DFT results

* Rb₂KAu₃Bi₂ (space group R3̄m, rhombohedral): PBEsol computed widest gap near the Fermi level 0.928 eV, computed gap between filled and empty levels 0.928 eV